PET-OMAD-S+D3(BJ) (machine-learned potential) run on Cd₅PbS₄Se₂ (#156) finished: formation energy = -0.53 eV/atom